Task: estimate the r2SCAN+D3(BJ) result for a two-dimensional structure of SiTe (space group C2) (thickness 1 layer).
Answer: energy of cleavage 0.25 J m⁻²

Q: What does r2SCAN give for Sb substituting for Si in MnCo2Si (space group P4/mmm) (1 in 8)?
A: The energy of substitution is 1.84 eV.